Computed values

According to OFR2, In6S2Se2Te5 [C2/m] has a DOS within ~0.4 eV of EF of 0.245 states/eV per atom. At the DFT (r2SCAN) level, La₃P₂Se [No. 12] shows a DOS within ~0.4 eV of EF of 0.330 states/eV per atom and a largest normal-mode wavenumber at the simulation cell's Brillouin-zone center of 265.9 cm-1. At the LAK level, AlCuNi₂ [No. 69] shows a DOS within ~0.4 eV of EF of 0.377 states/eV per atom. According to vdW-DF, Ir₂Sc₃Tl [No. 123] has a DOS within ~0.4 eV of EF of 0.525 states/eV per atom.